When Pd on C's site in 4H-SiC (space group P63mc) (4H polytype, hexagonal (h) C site, neutral, 1e20 defects/cm³) is calculated with r2SCAN + T-matrix and Boltzmann transport (remark: this method missed its lab check), the average mass-only phonon-defect scattering rate at 2 THz is 1.0 ns⁻¹, the average mass-only phonon-defect scattering rate at 3 THz is 7.5 ns⁻¹, the average mass-only phonon-defect scattering rate at 4 THz is 48 ns⁻¹, the average mass-only phonon-defect scattering rate at 6 THz is 360 ns⁻¹, the average mass-only phonon-defect scattering rate at 8 THz is 85 ns⁻¹ and the average mass-only phonon-defect scattering rate at 12 THz is 74 ns⁻¹.
When the displacement of H2O from [In(C6H5N3)(H2O)5]³⁺ by C6H5N3 to form [In(C6H5N3)2(H2O)4]³⁺ in aqueous solution (ligand, in any protonation state: benzotriazole) is calculated with ωB97M-V/C-PCM//B3LYP-D4 with no outer waters (remark: the same calculation in ωB97M-V/SMD missed its lab check), the log stability constant (log₁₀ K) at 25 °C is 2.4.
We ran harmonic transition-state theory on RPBE//rev-vdW-DF2 on the reaction Ni(dmap)2* → Ni(CH3N(CH3)CH2C(CH3)O)(dmap)* + H* on Al/Ni-terminated NiAl(110) precovered with 4.9 C2H5 per nm² (1.64 nm² cell, dmap: 1-dimethylamino-2-propoxide) (remark: the barrier may be too high, as the path starts above the reactants' lowest state; may be too fast, as any rise to the separated fragments isn't counted) and found that its log₁₀ of the reaction probability per gas-surface collision at 300 °C, without blocking by the layer is -28.6.
When SiI2OH(ads) → SiIOH(ads) + I(ads) on hexagonal MoSi2(10-11) (Si termination) is calculated with harmonic transition-state theory on optB88-vdW//rev-vdW-DF2 (remark: the same calculation in rev-vdW-DF2 missed its lab check on barriers; the surface itself rearranges; the barrier may be too low, as DFT didn't follow the whole path), the common logarithm of the rate constant of the back reaction in s⁻¹ per site, at 300 °C and unit coverages is 7.1.